LDA predicts that Cd$_3$SnTe$_4$ in Pm$\bar{3}$m (+2.25% shear strain between [110] and [001]) has an electronic density of states near the Fermi level (within about 0.2 eV) of 0.210 states/eV per atom, a ΔE vs. the undeformed cell of 0.880 meV per atom and a shearing stress (τ) of 0.470 GPa. MVS predicts that YB6 in Pm-3m (-2% biaxial strain in the (110) plane) has an electronic density of states near the Fermi level (within about 0.2 eV) of 0.112 states/eV per atom. HSE06 predicts that Ti$_2$SiMoC$_4$ in C2/m has an electronic density of states near the Fermi level (within about 0.2 eV) of 0.211 states/eV per atom. PBEsol gives BaLa2O2 in I4/mmm (+2% biaxial strain in the (110) plane) an electronic density of states near the Fermi level (within about 0.2 eV) of 1.065 states/eV per atom, a ΔE vs. the undeformed cell of 4.178 meV per atom and a half-trace of the in-plane stress tensor (compression negative) of 1.118 GPa. r2SCAN gives SrIn$_4$Ge$_3$ in P4/mmm an electronic density of states near the Fermi level (within about 0.2 eV) of 0.422 states/eV per atom. r2SCAN predicts that Y$_2$MnNi$_4$As$_3$ in P$\bar{4}$m2 (on the lattice of Y2MnNi4P3) has an electronic density of states near the Fermi level (within about 0.2 eV) of 0.499 states/eV per atom, a spin polarization near E$_F$ of 7.57 % and a maximum site-projected spin moment of 3.549 Bohr magnetons. PBEsol+SOC predicts that CdRhCo$_2$C in P4/mmm has an electronic density of states near the Fermi level (within about 0.2 eV) of 0.788 states/eV per atom, a maximum site-projected spin moment of 0.533 Bohr magnetons and a maximum absolute m$_{orb}$ over all atomic sites of 0.011 Bohr magnetons. r2SCAN predicts that ZrNb in Pmm2 (on the lattice of TaNb) has an electronic density of states near the Fermi level (within about 0.2 eV) of 1.501 states/eV per atom. r²SCAN+rVV10 predicts that Ni$_3$AgSn$_2$Sb in Cm (+3% biaxial strain in the (100) plane) has an electronic density of states near the Fermi level (within about 0.2 eV) of 0.425 states/eV per atom, a ΔE vs. the undeformed cell of 14.25 meV per atom and a half-trace of the in-plane stress tensor (compression negative) of 4.246 GPa. r2SCAN gives In3S4 in C2/m an electronic density of states near the Fermi level (within about 0.2 eV) of 0.159 states/eV per atom and a ΔE (vs. Fd$\bar{3}$m phase) of 5.95 meV per atom. PBEsol+SOC predicts that MgPt$_8$ in I4/mmm has an electronic density of states near the Fermi level (within about 0.2 eV) of 1.050 states/eV per atom. r2SCAN gives CrSn$_4$C$_5$ in P3m1 an electronic density of states near the Fermi level (within about 0.2 eV) of 0.123 states/eV per atom, a spin polarization near E$_F$ of 89.39 % and a maximum site-projected spin moment of 2.363 Bohr magnetons. HSE06 predicts that Ba$_2$Ga$_3$Al$_4$Ge in P$\bar{4}$m2 (+1.5% biaxial strain in the (001) plane) has an electronic density of states near the Fermi level (within about 0.2 eV) of 0.186 states/eV per atom, a ΔE vs. the undeformed cell of 3.397 meV per atom and a half-trace of the in-plane stress tensor (compression negative) of 1.552 GPa. optB88-vdW gives FeCl$_2$ in R$\bar{3}$m an electronic density of states near the Fermi level (within about 0.2 eV) of 0.879 states/eV per atom, a mean Fermi speed of 1.374 10⁵ m/s, a spin polarization near E$_F$ of -100 %, a Voigt–Reuss–Hill shear modulus of 14.72 GPa, an aggregate Young's modulus Y (VRH) of 38.01 GPa and a single-crystal elastic constant C11 of 71.14 GPa. LDA gives Ag2In5 in C2/m an electronic density of states near the Fermi level (within about 0.2 eV) of 0.409 states/eV per atom. PBEsol gives Ag3BiSe4 in P-43m an electronic density of states near the Fermi level (within about 0.2 eV) of 0.601 states/eV per atom, a Voigt–Reuss–Hill shear modulus of 8.54 GPa, an aggregate Young's modulus Y (VRH) of 24.35 GPa, a single-crystal elastic constant C11 of 60.90 GPa, a single-crystal elastic constant C12 of 51.45 GPa and a single-crystal elastic constant C44 of 12.68 GPa. r²SCAN+SOC gives Y2TaNbSn2 in P-4m2 (+1.5% shear strain between [110] and [001]) an electronic density of states near the Fermi level (within about 0.2 eV) of 0.965 states/eV per atom, a ΔE vs. the undeformed cell of 0.850 meV per atom and a shearing stress (τ) of 0.765 GPa. PBEsol predicts that Y2Pt3PdZn2 in P3m1 has an electronic density of states near the Fermi level (within about 0.2 eV) of 0.393 states/eV per atom, a Voigt–Reuss–Hill shear modulus of 47.24 GPa, an aggregate Young's modulus Y (VRH) of 126.8 GPa, a single-crystal elastic constant C11 of 204.9 GPa, a single-crystal elastic constant C12 of 117.9 GPa and a single-crystal elastic constant C13 of 91.90 GPa. HSE06 gives Ti$_3$IrPd$_2$Ge$_2$Si in Amm2 an electronic density of states near the Fermi level (within about 0.2 eV) of 0.445 states/eV per atom. rSCAN predicts that K$_2$CuAuBr$_6$ in I4/mmm (on the lattice of K2CuAuCl6) has an electronic density of states near the Fermi level (within about 0.2 eV) of 0.156 states/eV per atom. BLYP gives TiAgCoCu in Pmmm (on the lattice of TiRhCoCu) an electronic density of states near the Fermi level (within about 0.2 eV) of 1.125 states/eV per atom, a mean Fermi speed of 1.962 10⁵ m/s and a maximum site-projected spin moment of 0.000 Bohr magnetons. HSE06 gives Ir$_4$AgCu in Amm2 an electronic density of states near the Fermi level (within about 0.2 eV) of 0.660 states/eV per atom. HISS+SOC gives NbAl$_8$ in I4/mmm an electronic density of states near the Fermi level (within about 0.2 eV) of 0.419 states/eV per atom. r2SCAN predicts that ScIr$_2$Ga in Fm$\bar{3}$m has an electronic density of states near the Fermi level (within about 0.2 eV) of 0.095 states/eV per atom, a Voigt–Reuss–Hill shear modulus of 104.0 GPa, an aggregate Young's modulus Y (VRH) of 268.3 GPa, a single-crystal elastic constant C11 of 331.8 GPa, a single-crystal elastic constant C12 of 153.5 GPa and a single-crystal elastic constant C44 of 115.3 GPa. PBEsol predicts that K2OsBr6 in Fm-3m (-2% uniaxial strain along [111]) has an electronic density of states near the Fermi level (within about 0.2 eV) of 0.521 states/eV per atom, a spin polarization near E$_F$ of -95.11 %, a maximum site-projected spin moment of 1.282 Bohr magnetons, a ΔE vs. the undeformed cell of 1.026 meV per atom and a σ (uniaxial, tension positive) of -0.497 GPa. BEEF-vdW gives InMnOSe in P4/nmm an electronic density of states near the Fermi level (within about 0.2 eV) of 0.582 states/eV per atom, a spin polarization near E$_F$ of 65.35 % and a maximum site-projected spin moment of 3.936 Bohr magnetons. r2SCAN predicts that δ-SnAu in P63/mmc has an electronic density of states near the Fermi level (within about 0.2 eV) of 0.310 states/eV per atom, a mean Fermi speed of 11.89 10⁵ m/s, a Voigt–Reuss–Hill shear modulus of 23.02 GPa, an aggregate Young's modulus Y (VRH) of 63.48 GPa, a single-crystal elastic constant C11 of 110.2 GPa and a single-crystal elastic constant C12 of 79.89 GPa. Experiment gives it a Young's modulus of 71 GPa (δ, bulk specimen, resonance). v2-sregTM predicts that Ca2AuCu4As3 in P-4m2 (+2.4% biaxial strain in the (001) plane) has an electronic density of states near the Fermi level (within about 0.2 eV) of 0.325 states/eV per atom. mBEEF predicts that Yb$_2$PdPtSb$_2$ in P$\bar{4}$m2 has an electronic density of states near the Fermi level (within about 0.2 eV) of 0.630 states/eV per atom. PBEsol predicts that InAl$_3$NSb$_3$ in Pmm2 has an electronic density of states near the Fermi level (within about 0.2 eV) of 0.165 states/eV per atom, a VRH Poisson's ratio of 0.357, a longitudinal sound velocity v$_l$ (polycrystalline) of 4.209 km/s, a transverse wave speed c$_T$ in a polycrystalline solid of 1.984 km/s and a θ$_D$ from elastic constants of 231.3 K. HSE06 gives Pt$_4$NiHg in P4/mmm (on the lattice of Pt4NiZn) an electronic density of states near the Fermi level (within about 0.2 eV) of 0.351 states/eV per atom, a spin polarization near E$_F$ of -18.16 % and a maximum site-projected spin moment of 1.209 Bohr magnetons. r2SCAN gives TiVIr$_6$ in P$\bar{6}$m2 (at 5 GPa) an electronic density of states near the Fermi level (within about 0.2 eV) of 0.517 states/eV per atom.